Calculated properties

When Cr at the Zn position in wurtzstannite copper zinc germanium sulfide is calculated with r²SCAN with HSE06 band edges, the number of singly occupied orbitals in the +1 charge state is 3, the number of singly occupied orbitals in the 0 charge state is 4 and the number of singly occupied orbitals in the -1 charge state is 5.

We ran r²SCAN with HSE06 band edges on the La vacancy in La4Zr3O12 (P1) (Wyck. 1a, frac. coords. 0.1 0.27 0.57) (remark: further charges may be stable) and found that its number of singly occupied orbitals in the +3 charge state is 0.00, its number of singly occupied orbitals in the +2 charge state is 1, its number of singly occupied orbitals in the 0 charge state is 1, its number of singly occupied orbitals in the -1 charge state is 0.00 and its number of singly occupied orbitals in the -3 charge state is 0.00.

We ran r²SCAN with HSE06 band edges on Br on O's site in monoclinic HfO2 (P21/c) (site 4e at 0.43 0.17 0.66) and found that its number of singly occupied orbitals in the +1 charge state is 0.00, its number of singly occupied orbitals in the 0 charge state is 1 and its number of singly occupied orbitals in the -1 charge state is 0.00.